Relaxed structures from a DFT study of interstitial Pd at the Lomer edge dislocation in Ge (Fd-3m)

They can include metastable forms and reference structures, such as a clean host or a free molecule. Learned potentials proposed many of the starting structures, and made any amorphous part.

The defect in the dipole's cell (Ge560Pd, charge +2), relaxed in r2SCAN:
561
Lattice="19.962 -20.1924 -2.0262 19.9653 20.1924 1.9898 0 0 16.0607" pbc="T T T"
Ge 20.07 -18.026 -0.016
Ge 22.17 -16.584 -0.02
Ge 18.217 -16.508 -0.005
Ge 20.503 -12.262 -0.019
Ge 24.506 -12.265 -0.022
Ge 16.599 -12.206 -0.019
Ge 12.66 -12.088 -0.019
Ge 10.645 -10.77 -0.013
Ge 14.669 -10.768 -0.018
Ge 18.57 -10.788 -0.019
Ge 22.507 -10.811 -0.022
Ge 26.569 -10.839 -0.021
Ge 8.636 -6.781 -0.007
Ge 12.632 -6.78 -0.014
Ge 16.511 -6.613 -0.018
Ge 20.383 -6.488 -0.022
Ge 24.408 -6.451 -0.019
Ge 28.518 -6.329 0
Ge 32.631 -6.29 -0.031
Ge 10.635 -5.485 -0.008
Ge 6.771 -5.275 -0.006
Ge 14.502 -5.272 -0.012
Ge 18.347 -5.054 -0.02
Ge 22.32 -5.027 -0.022
Ge 26.368 -4.955 -0.023
Ge 34.812 -4.957 -0.016
Ge 30.536 -4.795 -0.021
Ge 9.391 -1.32 -0.009
Ge 11.881 -1.321 -0.006
Ge 5.646 -0.825 -0.002
Ge 15.629 -0.823 -0.015
Ge 1.63 -0.743 0.001
Ge 19.66 -0.743 -0.018
Ge 23.695 -0.687 -0.02
Ge 37.535 -0.681 -0.034
Ge 27.776 -0.565 -0.029
Ge 33.62 -0.501 0.023
Ge 28.856 2.561 1.948
Ge 19.698 -19.436 1.989
Ge 22.348 -15.15 1.988
Ge 18.385 -15.106 2
Ge 20.416 -13.68 1.992
Ge 24.433 -13.731 1.986
Ge 16.525 -13.581 1.985
Ge 10.637 -9.433 1.994
Ge 14.661 -9.428 1.988
Ge 18.564 -9.396 1.988
Ge 22.5 -9.363 1.986
Ge 26.559 -9.347 1.996
Ge 30.601 -9.325 1.985
Ge 8.623 -8.113 2.001
Ge 12.656 -8.111 1.994
Ge 16.591 -7.982 1.991
Ge 20.489 -7.914 1.987
Ge 24.495 -7.915 1.988
Ge 28.562 -7.835 2
Ge 10.635 -4.183 1.998
Ge 6.863 -3.914 2.002
Ge 14.408 -3.912 1.995
Ge 18.155 -3.637 1.986
Ge 22.141 -3.593 1.983
Ge 26.254 -3.489 1.982
Ge 34.975 -3.494 1.987
Ge 30.611 -3.215 1.952
Ge 8.863 -2.608 1.999
Ge 12.409 -2.608 2.002
Ge 5.192 -2.221 2.005
Ge 16.084 -2.219 1.994
Ge 20.038 -2.149 1.99
Ge 24.059 -2.103 1.987
Ge 37.165 -2.1 1.972
Ge 28.227 -1.966 1.979
Ge 33.028 -1.95 1.971
Ge 8.279 1.971 2.004
Ge 13.002 1.97 1.998
Ge 4.121 2.115 2.008
Ge 17.168 2.11 1.994
Ge 21.191 2.156 1.99
Ge 25.146 2.221 1.988
Ge 36.128 2.276 2.008
Ge 32.386 2.578 1.973
Ge 10.639 3.245 2.001
Ge 6.312 3.501 2.004
Ge 14.973 3.495 2
Ge 19.089 3.598 1.997
Ge 23.079 3.641 1.995
Ge 26.854 3.882 1.968
Ge 34.39 3.899 1.966
Ge 30.615 4.155 1.959
Ge 8.62 7.836 2.003
Ge 12.665 7.835 2.001
Ge 16.743 7.922 1.998
Ge 20.753 7.914 1.993
Ge 24.658 7.972 1.983
Ge 28.592 8.099 1.977
Ge 10.641 9.346 2.003
Ge 14.676 9.352 1.999
Ge 18.746 9.368 1.996
Ge 22.685 9.391 1.988
Ge 26.587 9.418 1.984
Ge 24.726 13.575 1.987
Ge 16.825 13.739 1.998
Ge 20.855 13.698 1.992
Ge 22.894 15.132 1.99
Ge 18.918 15.163 1.991
Ge 20.062 -18.029 3.997
Ge 22.164 -16.585 3.994
Ge 18.189 -16.537 3.994
Ge 20.506 -12.256 3.997
Ge 24.504 -12.268 3.997
Ge 16.594 -12.209 3.993
Ge 12.656 -12.091 3.994
Ge 14.665 -10.77 3.995
Ge 18.567 -10.791 3.994
Ge 22.509 -10.809 3.995
Ge 26.567 -10.845 4
Ge 8.637 -6.781 4.007
Ge 12.634 -6.78 4
Ge 16.515 -6.611 3.997
Ge 20.393 -6.485 3.992
Ge 24.426 -6.444 3.991
Ge 28.561 -6.293 3.992
Ge 32.658 -6.293 3.989
Ge 10.637 -5.485 4.006
Ge 6.771 -5.275 4.009
Ge 14.505 -5.272 4.003
Ge 18.354 -5.054 3.995
Ge 22.334 -5.026 3.993
Ge 34.824 -4.956 3.99
Ge 26.397 -4.949 3.991
Ge 30.613 -4.749 3.98
Ge 9.39 -1.32 4.006
Ge 11.882 -1.32 4.009
Ge 5.64 -0.825 4.013
Ge 15.634 -0.824 4
Ge 1.616 -0.744 4.015
Ge 19.67 -0.744 3.996
Ge 23.717 -0.688 3.994
Ge 37.511 -0.685 3.981
Ge 27.826 -0.554 3.989
Ge 33.415 -0.549 3.989
Ge 7.866 0.554 4.011
Ge 13.41 0.553 4.005
Ge 3.769 0.697 4.014
Ge 17.516 0.693 4.003
Ge 21.563 0.75 3.999
Ge 25.602 0.825 3.994
Ge 35.643 0.839 3.982
Ge 29.372 1.304 3.979
Ge 31.866 1.303 3.99
Ge 10.642 4.782 4.009
Ge 6.443 4.963 4.012
Ge 14.844 4.959 4.006
Ge 18.905 5.033 4.003
Ge 22.887 5.055 3.999
Ge 26.751 5.25 3.976
Ge 34.476 5.267 3.974
Ge 30.614 5.461 3.97
Ge 8.594 6.317 4.011
Ge 12.69 6.315 4.008
Ge 16.816 6.455 4.006
Ge 20.85 6.489 4.003
Ge 24.739 6.597 3.988
Ge 28.618 6.762 3.982
Ge 32.609 6.769 3.976
Ge 18.748 10.819 4.004
Ge 22.684 10.785 3.996
Ge 26.581 10.759 3.991
Ge 14.675 10.859 4.005
Ge 24.655 12.203 3.994
Ge 16.75 12.273 4.006
Ge 20.758 12.269 3.999
Ge 12.661 12.382 4.005
Ge 23.086 16.548 3.998
Ge 19.112 16.595 4
Ge 21.215 18.042 3.996
Ge 19.696 -19.437 6.003
Ge 22.346 -15.153 6.002
Ge 18.38 -15.113 5.994
Ge 20.412 -13.685 5.997
Ge 24.431 -13.734 6.002
Ge 16.529 -13.577 6.001
Ge 10.637 -9.433 6.008
Ge 14.662 -9.428 6.001
Ge 18.567 -9.395 6.001
Ge 22.508 -9.358 6
Ge 26.575 -9.33 6.002
Ge 30.608 -9.322 6
Ge 8.624 -8.113 6.015
Ge 12.657 -8.111 6.009
Ge 16.593 -7.982 6.004
Ge 20.493 -7.912 6
Ge 24.505 -7.907 6
Ge 28.586 -7.808 6.003
Ge 10.636 -4.183 6.013
Ge 6.862 -3.913 6.016
Ge 14.409 -3.912 6.01
Ge 18.159 -3.637 6
Ge 22.148 -3.592 5.998
Ge 26.267 -3.487 5.998
Ge 34.959 -3.491 5.995
Ge 30.615 -3.229 6
Ge 8.863 -2.608 6.014
Ge 12.409 -2.608 6.017
Ge 5.19 -2.222 6.021
Ge 16.087 -2.219 6.009
Ge 20.043 -2.15 6.005
Ge 24.068 -2.104 6.002
Ge 37.155 -2.104 5.988
Ge 28.24 -1.965 5.999
Ge 32.991 -1.963 5.995
Ge 8.277 1.971 6.019
Ge 13.002 1.97 6.013
Ge 4.116 2.114 6.022
Ge 17.169 2.11 6.009
Ge 21.194 2.155 6.005
Ge 25.155 2.219 5.999
Ge 36.082 2.235 5.986
Ge 28.844 2.598 5.984
Ge 32.394 2.604 5.991
Ge 10.639 3.245 6.016
Ge 6.309 3.5 6.019
Ge 14.973 3.495 6.015
Ge 19.09 3.599 6.012
Ge 23.083 3.638 6.007
Ge 26.842 3.901 5.994
Ge 34.394 3.911 5.985
Ge 30.617 4.173 5.987
Ge 8.622 7.836 6.02
Ge 12.666 7.835 6.016
Ge 16.742 7.923 6.013
Ge 20.753 7.915 6.009
Ge 24.66 7.968 5.997
Ge 28.592 8.095 5.989
Ge 10.643 9.347 6.019
Ge 14.676 9.353 6.014
Ge 18.746 9.368 6.012
Ge 22.687 9.388 6.002
Ge 26.588 9.415 5.998
Ge 30.609 9.422 5.992
Ge 24.727 13.574 6.001
Ge 16.832 13.739 6.013
Ge 20.857 13.697 6.007
Ge 22.894 15.131 6.005
Ge 18.92 15.161 6.007
Ge 20.067 -18.028 8.009
Ge 22.168 -16.586 8.008
Ge 18.207 -16.519 7.997
Ge 20.504 -12.261 8.005
Ge 24.509 -12.263 8.007
Ge 16.599 -12.205 8.008
Ge 12.66 -12.087 8.01
Ge 10.645 -10.769 8.018
Ge 14.669 -10.767 8.01
Ge 18.571 -10.788 8.008
Ge 22.508 -10.812 8.004
Ge 26.573 -10.835 8.008
Ge 8.637 -6.782 8.022
Ge 12.634 -6.78 8.015
Ge 16.515 -6.612 8.011
Ge 20.393 -6.486 8.006
Ge 24.427 -6.443 8.007
Ge 28.561 -6.291 8.015
Ge 32.661 -6.292 8.009
Ge 10.637 -5.485 8.022
Ge 6.772 -5.275 8.024
Ge 14.505 -5.273 8.018
Ge 18.354 -5.054 8.01
Ge 22.334 -5.026 8.008
Ge 26.398 -4.947 8.008
Ge 34.823 -4.95 8.004
Ge 30.613 -4.754 8.018
Ge 9.39 -1.32 8.021
Ge 11.882 -1.32 8.024
Ge 5.639 -0.825 8.028
Ge 15.635 -0.824 8.014
Ge 1.615 -0.744 8.029
Ge 19.671 -0.744 8.01
Ge 23.719 -0.687 8.007
Ge 37.508 -0.684 7.993
Ge 27.829 -0.548 8.003
Ge 33.41 -0.542 7.996
Ge 7.865 0.554 8.026
Ge 13.411 0.553 8.02
Ge 3.768 0.696 8.029
Ge 17.517 0.693 8.017
Ge 21.564 0.749 8.014
Ge 25.604 0.826 8.009
Ge 35.64 0.84 7.991
Ge 29.374 1.311 7.993
Ge 31.87 1.318 8
Ge 10.643 4.782 8.024
Ge 6.443 4.963 8.027
Ge 14.844 4.959 8.022
Ge 18.905 5.033 8.018
Ge 22.888 5.053 8.012
Ge 26.746 5.258 8.004
Ge 34.483 5.274 7.992
Ge 30.612 5.473 7.996
Ge 8.595 6.317 8.026
Ge 12.69 6.316 8.024
Ge 16.815 6.456 8.022
Ge 20.851 6.487 8.017
Ge 24.735 6.601 8.009
Ge 28.615 6.768 8.002
Ge 32.611 6.772 7.994
Ge 18.75 10.82 8.019
Ge 22.685 10.784 8.01
Ge 26.582 10.757 8.005
Ge 14.68 10.858 8.023
Ge 24.657 12.202 8.008
Ge 16.752 12.275 8.021
Ge 20.76 12.269 8.013
Ge 12.669 12.381 8.025
Ge 23.083 16.548 8.013
Ge 19.106 16.595 8.015
Ge 21.21 18.04 8.012
Ge 19.712 -19.434 10.018
Ge 22.349 -15.15 10.016
Ge 18.383 -15.111 10.01
Ge 20.415 -13.683 10.013
Ge 24.434 -13.73 10.014
Ge 16.533 -13.574 10.016
Ge 10.638 -9.433 10.024
Ge 14.663 -9.428 10.018
Ge 18.566 -9.397 10.016
Ge 22.502 -9.363 10.011
Ge 26.571 -9.332 10.017
Ge 30.604 -9.318 10.018
Ge 8.624 -8.113 10.031
Ge 12.657 -8.111 10.024
Ge 16.592 -7.982 10.02
Ge 20.491 -7.914 10.014
Ge 24.497 -7.914 10.011
Ge 28.577 -7.808 10.024
Ge 10.635 -4.183 10.028
Ge 6.863 -3.914 10.031
Ge 14.408 -3.912 10.024
Ge 18.156 -3.638 10.015
Ge 22.143 -3.592 10.013
Ge 26.259 -3.486 10.014
Ge 34.967 -3.486 10.009
Ge 30.612 -3.206 10.025
Ge 8.863 -2.608 10.028
Ge 12.409 -2.608 10.032
Ge 5.191 -2.222 10.036
Ge 16.085 -2.219 10.023
Ge 20.039 -2.15 10.02
Ge 24.062 -2.103 10.016
Ge 37.164 -2.101 10.002
Ge 28.23 -1.96 10.014
Ge 33.011 -1.946 10.011
Ge 8.279 1.97 10.033
Ge 13.002 1.969 10.027
Ge 4.119 2.115 10.036
Ge 17.169 2.11 10.023
Ge 21.193 2.156 10.018
Ge 25.151 2.22 10.014
Ge 36.112 2.264 9.974
Ge 28.85 2.586 10.009
Ge 32.396 2.605 10.009
Ge 10.639 3.245 10.031
Ge 6.311 3.5 10.033
Ge 14.973 3.495 10.029
Ge 19.089 3.598 10.026
Ge 23.081 3.639 10.022
Ge 26.847 3.894 10.014
Ge 34.398 3.913 9.998
Ge 30.617 4.171 10.006
Ge 8.623 7.838 10.034
Ge 12.666 7.837 10.032
Ge 16.742 7.924 10.03
Ge 20.754 7.913 10.023
Ge 24.657 7.972 10.016
Ge 28.591 8.1 10.008
Ge 10.644 9.351 10.035
Ge 14.675 9.357 10.033
Ge 18.747 9.367 10.026
Ge 22.685 9.391 10.019
Ge 26.587 9.418 10.015
Ge 24.728 13.574 10.016
Ge 16.831 13.742 10.028
Ge 20.858 13.696 10.022
Ge 22.895 15.131 10.02
Ge 18.921 15.16 10.022
Ge 20.072 -18.025 12.026
Ge 22.172 -16.583 12.024
Ge 18.21 -16.518 12.019
Ge 20.504 -12.262 12.024
Ge 24.507 -12.265 12.022
Ge 16.599 -12.207 12.026
Ge 12.661 -12.089 12.027
Ge 10.646 -10.77 12.034
Ge 14.67 -10.768 12.027
Ge 18.57 -10.789 12.025
Ge 22.507 -10.811 12.021
Ge 26.569 -10.839 12.022
Ge 8.637 -6.781 12.037
Ge 12.632 -6.78 12.03
Ge 16.512 -6.613 12.026
Ge 20.385 -6.488 12.02
Ge 24.412 -6.45 12.016
Ge 28.547 -6.285 12.032
Ge 32.641 -6.274 12.038
Ge 10.636 -5.485 12.037
Ge 6.771 -5.275 12.039
Ge 14.502 -5.273 12.033
Ge 18.348 -5.054 12.025
Ge 22.323 -5.026 12.022
Ge 26.372 -4.951 12.022
Ge 34.823 -4.957 12.01
Ge 30.578 -4.72 12.048
Ge 9.391 -1.32 12.036
Ge 11.881 -1.321 12.039
Ge 5.644 -0.825 12.043
Ge 15.631 -0.824 12.029
Ge 1.627 -0.743 12.044
Ge 19.663 -0.743 12.024
Ge 23.705 -0.686 12.021
Ge 37.531 -0.68 12.004
Ge 27.802 -0.557 12.023
Ge 33.522 -0.471 11.959
Ge 7.868 0.554 12.041
Ge 13.409 0.553 12.035
Ge 3.775 0.698 12.043
Ge 17.512 0.693 12.032
Ge 21.557 0.75 12.028
Ge 25.593 0.826 12.022
Ge 35.702 0.886 11.974
Ge 29.384 1.279 12.013
Ge 31.886 1.305 12.018
Ge 10.643 4.782 12.039
Ge 6.443 4.963 12.041
Ge 14.844 4.959 12.036
Ge 18.905 5.032 12.033
Ge 22.888 5.054 12.028
Ge 26.748 5.257 12.018
Ge 34.488 5.278 12.003
Ge 30.615 5.477 12.01
Ge 8.595 6.318 12.04
Ge 12.69 6.316 12.038
Ge 16.816 6.454 12.036
Ge 20.851 6.488 12.032
Ge 24.736 6.6 12.025
Ge 28.616 6.769 12.018
Ge 32.615 6.775 12.008
Ge 18.75 10.819 12.033
Ge 22.684 10.786 12.026
Ge 26.581 10.759 12.021
Ge 14.675 10.864 12.043
Ge 24.656 12.204 12.024
Ge 16.752 12.273 12.033
Ge 20.758 12.27 12.03
Ge 23.086 16.548 12.028
Ge 19.111 16.595 12.03
Ge 21.213 18.041 12.027
Ge 12.661 12.392 12.05
Ge 19.716 -19.433 14.035
Ge 22.349 -15.151 14.033
Ge 18.381 -15.113 14.034
Ge 20.414 -13.684 14.032
Ge 24.434 -13.731 14.031
Ge 16.532 -13.576 14.035
Ge 10.638 -9.433 14.04
Ge 14.662 -9.428 14.034
Ge 18.566 -9.396 14.033
Ge 22.502 -9.362 14.029
Ge 26.566 -9.337 14.03
Ge 30.6 -9.323 14.031
Ge 8.624 -8.112 14.046
Ge 12.657 -8.111 14.04
Ge 16.592 -7.982 14.036
Ge 20.49 -7.912 14.031
Ge 24.497 -7.91 14.03
Ge 28.571 -7.816 14.034
Ge 10.633 -4.183 14.044
Ge 6.865 -3.914 14.047
Ge 14.402 -3.913 14.04
Ge 18.139 -3.639 14.031
Ge 22.1 -3.597 14.029
Ge 26.146 -3.503 14.027
Ge 35.036 -3.525 14.027
Ge 8.863 -2.608 14.044
Ge 12.405 -2.609 14.047
Ge 16.074 -2.219 14.039
Ge 20.014 -2.15 14.035
Ge 24 -2.106 14.033
Ge 37.191 -2.097 14.015
Ge 28.085 -1.998 14.028
Ge 33.326 -1.782 14.015
Ge 8.28 1.971 14.048
Ge 13.002 1.97 14.043
Ge 17.168 2.11 14.039
Ge 21.193 2.156 14.034
Ge 25.151 2.219 14.03
Ge 36.115 2.266 14
Ge 28.858 2.586 14.004
Ge 32.407 2.613 14.009
Ge 10.639 3.245 14.046
Ge 6.313 3.501 14.048
Ge 14.973 3.495 14.044
Ge 19.089 3.598 14.042
Ge 23.082 3.638 14.037
Ge 26.85 3.89 14.026
Ge 34.407 3.921 14.012
Ge 30.622 4.173 14.017
Ge 8.621 7.837 14.048
Ge 12.665 7.835 14.046
Ge 16.743 7.922 14.043
Ge 20.753 7.914 14.039
Ge 24.657 7.972 14.03
Ge 28.592 8.1 14.024
Ge 10.642 9.348 14.049
Ge 14.676 9.352 14.045
Ge 18.746 9.368 14.042
Ge 22.685 9.391 14.034
Ge 26.587 9.419 14.031
Ge 24.727 13.575 14.031
Ge 16.831 13.738 14.039
Ge 20.857 13.698 14.038
Ge 22.895 15.132 14.035
Ge 18.921 15.163 14.039
Ge 30.36 -3.233 14.086
Ge 5.196 -2.221 14.051
Ge 4.121 2.115 14.052
Pd 31.218 -1.163 14.983
Ge 17.51 0.693 16.048
Ge 21.551 0.75 16.046
Ge 25.578 0.828 16.045
Ge 29.383 1.253 15.983
Ge 31.913 1.284 15.993
Ge 18.906 5.032 16.048
Ge 22.888 5.053 16.043
Ge 26.75 5.255 16.029
Ge 34.487 5.272 16.026
Ge 30.616 5.474 16.023
Ge 20.851 6.487 16.047
Ge 24.737 6.599 16.038
Ge 28.617 6.768 16.032
Ge 32.615 6.772 16.025
Ge 18.748 10.821 16.049
Ge 22.683 10.786 16.041
Ge 26.581 10.76 16.037
Ge 24.655 12.204 16.039
Ge 16.748 12.275 16.049
Ge 20.757 12.27 16.044
Ge 23.094 16.548 16.043
Ge 19.132 16.598 16.046
Ge 21.227 18.044 16.042
Ge 7.869 0.555 16.057
Ge 13.408 0.553 16.051
Ge 3.777 0.699 16.06
Ge 35.744 0.931 16.051
Ge 10.642 4.781 16.054
Ge 6.443 4.963 16.056
Ge 14.844 4.958 16.052
Ge 8.594 6.317 16.056
Ge 12.69 6.315 16.053
Ge 16.816 6.454 16.051
Ge 14.677 10.857 16.052
Ge 12.663 12.378 16.056
